DFT results

compound & space group & case & functional & remark & result \\
\hline
TiI₄ on amorphous SiO₂ with 4.1 OH/nm² & - & not dissociated, surface concentration 0.69E14 cm-2 & HSE06-D3//r²SCAN+rVV10 & the same calculation in r2SCAN+rVV10 missed its lab check; one small patch, and a learned potential made the glass; the surface is metastable, as it has a lower form & adsorption energy (negative if bound) -1.10 eV \\
Ru(acac)3 adsorbed on hydroxylated α-Al2O3(0001), with 15.3 bridging OH per nm² & - & coverage 0.73 per nm², intact & rev-vdW-DF2//r²SCAN+rVV10 & not checked against measurements & adsorption energy (negative if bound) -0.85 eV \\
Mo(110) with half a monolayer of O adsorbed at three-fold hollows in a (2×1) pattern & - & surface Mo atom (bonded to 2 O and 10 Mo, and to C of the adsorbate; 1.1 Å below the adsorbate-free surface's top heavy atom) beside reacted AlMe2Cl (split into CH3AlCl (on Mo and O) and CH3 (on Mo)), θ = 0.89 nm⁻² & r²SCAN ΔSCF on r²SCAN+rVV10 geometries & its lab check passed, but had no case like this; other products may be lower & core-level Mo 3d5/2 binding energy (from the Fermi level, calibrated to one measured line) 228.35 eV; core-level Mo 3d5/2 binding-energy shift (relative to the substrate's own line) 0.46 eV; initial-state part of the Mo 3d5/2 shift (relative to the substrate's own line) 0.55 eV; final-state (screening) part of the Mo 3d5/2 shift (relative to the substrate's own line) -0.09 eV \\
Hacac adsorbed on Al/Sc-terminated Al3Sc(111) & - & Hacac: acetylacetone (enol) & detailed balance with unit sticking on optB88-vdW//rev-vdW-DF2 & the same calculation in rev-vdW-DF2 missed its lab check on binding energies & log10 of the desorption rate constant in s⁻¹ (200 °C) -0.3; log10 of the desorption rate constant in s⁻¹ (300 °C) 2.9; log10 of the desorption rate constant in s⁻¹ (400 °C) 5.2 \\
Cl-covered Si(001)-2×1 & - & reaction SiH4(g) + Cl* → H* + SiH3Cl(g) (exchange with a surface group; the two bonds swap partners) at a surface Ge atom next to Ge, 2.36 nm² cell & r²SCAN+rVV10 & other bonds change too; the saddle covers only a later part of the step & zero-point correction to the activation barrier (from the adsorbed state) 0.00 eV; zero-point correction to the transition-state energy (relative to the separated reactants) 0.03 eV \\
low-density amorphous structure of InGaZnO$_4$ at 5.24 grams per cubic centimetre & - & O atom (bonded to 1 In and 2 Ga; 1.81 Å from the defect) at interstitial H (charge -1; as a hydroxyl; nearest metals Ga at 2.3 Å, Zn at 2.6 Å, Ga at 2.7 Å, Ga at 3.0 Å and In at 3.6 Å) & r²SCAN & such values missed their lab check; a learned potential made the glass; metals trap two of the electrons, and in HSE06 such forms are almost never as stable as charge +1; the sign means little, as η is near 1 & quadrupole coupling C_Q of ¹⁷O 4.15 MHz; field-gradient asymmetry η 0.93 \\
missing O atom with 2 F atoms added, near the boundary of amorphous Al$_2$O$_3$ on amorphous InGaZnO$_4$ & - & 0.7 Å from interface 2 on the amorphous InGaZnO$_4$ side & TASK & one site in one model; a metastable level in HSE06; the same calculation in HSE06 missed its lab check & transition level above valence band of amorphous InGaZnO4 (+2/+1) 0.11 eV; transition level above valence band of amorphous InGaZnO4 (+1/0) 0.40 eV \\
Ru_3/CoSi$_2$(111) (bare, Si-Co-Si-terminated) & - & most stable isomer lying flat on the surface & r²SCAN+rVV10 & the flat form isn't level & shortest Ru-Ru distance within the cluster 2.55 Å; shortest distance to a surface Si atom 2.33 Å; net Bader charge on the cluster -1.55 e; net Hirshfeld spin moment on the cluster 1.4 μB; adhesion energy against the free cluster frozen in this shape (positive if bound) 14.57 eV \\
Ru(0001) with one hcp-bound O atom per four top-layer Ru atoms (2×2 periodicity) & - & Cl atom (bonded to 2 Ru of the surface) of reacted MoO2Cl2 (split into ClMoO2 (on O and Ru) and Cl (on Ru)), θ = 0.99 nm⁻² & r²SCAN ΔSCF on r²SCAN+rVV10 geometries & not checked against measurements; other products may be lower & core-level Cl 2p3/2 binding-energy shift (relative to Cl bonded to Mo in gaseous MoO2Cl2, after adding the adsorbate-free surface's work function) -3.08 eV; initial-state part of the Cl 2p3/2 shift (relative to Cl bonded to Mo in gaseous MoO2Cl2, after adding the adsorbate-free surface's work function) -0.13 eV; final-state (screening) part of the Cl 2p3/2 shift (relative to Cl bonded to Mo in gaseous MoO2Cl2, after adding the adsorbate-free surface's work function) -2.95 eV \\
a-In-Ga-O (cation ratio In:Ga = 1:1) & - & O atom (bonded to 1 In and 3 Ga; to 1 In and 2 Ga without the defect; 3.07 Å from the defect) at an O vacancy (charge +2; the missing O was bonded to 1 In and 2 Ga; nearest metals Ga at 1.8 Å, In at 2.3 Å, Ga at 2.7 Å, Ga at 2.8 Å and In at 3.2 Å) & LAK on r²SCAN geometries & such values missed their lab check; a learned potential made the glass; includes a lasting rearrangement of the glass & quadrupole coupling C_Q of ¹⁷O -2.82 MHz \\
Ag$_5$Ba & P6/mmm & r2SCAN lattice parameters and atomic positions & r²SCAN with spin–orbit coupling & - & ballistic conductance per area (across the (0001) plane) 0.671 ×10¹⁵ S/m²; ballistic conductance per area (across the (10-10) plane) 0.383 ×10¹⁵ S/m²; ballistic conductance per area (across the (11-20) plane) 0.404 ×10¹⁵ S/m²; ballistic conductance per area (across the (10-11) plane) 0.585 ×10¹⁵ S/m² \\
ferroelectric NbLiO$_3$ & - & $\mathrm{Mo_{i}}$ center & HSE06 & a lower state may be missing; less sure for a partly filled d or f shell; an unsure finite-size correction; a charge may not be stable; the host's gap is unsure; the guest may have taken a host atom's site; this method missed its lab check & transition level above valence band (+6/+5) 2.64 eV; transition level below conduction band (+6/+5) 2.59 eV \\